Calculated properties

With GGA-PBEsol, we obtain for Sc2AgCuCl8 in P-4 (+4.5% biaxial strain in the (110) plane) (remark: doubtful) a hole eff. mass (directional harmonic avg.) of 7.180 m0.
With HSE06@PBE, we obtain for Sn$_3$GeSe$_4$ in No. 6 ((001) in-plane biaxial strain of -0.5%) a computed VBM–CBM gap of 0.83 eV.
Calculations on Si$_4$CSn$_3$ in No. 6 (ε = +3% along [010], all other strain components zero) with GGA-PBEsol yield an electronic density of states near the Fermi level (within about 0.2 eV) of 0.232 states/eV per atom, an energy relative to the unstrained structure of 5.904 meV/atom and a uniaxial stress (tension positive) of 2.432 GPa.
With WC, we obtain for an ultrathin sheet of hafnium oxide (in-plane strain: +1.2%, biaxial) an electron affinity χ of 3.26 eV.
With optB88-vdW, we obtain for potassium iron(II) fluoride in No. 123 a total magnetic moment per atom of 0.00 μB/atom.
With GGA-PBEsol, we obtain for beta-MgAgSb in No. 129 an electronic density of states near the Fermi level (within about 0.2 eV) of 0.339 states/eV per atom.
With GGA-PBEsol, we obtain for Ru5Cu3 in Im-3m (at 2 GPa) a total magnetic moment per atom of 0.38 μB/atom.
With DFT-LDA, we obtain for Ti$_2$N$_2$S in No. 36 (pressurized to 4 GPa) a V/N of 15.4 Å^3/atom.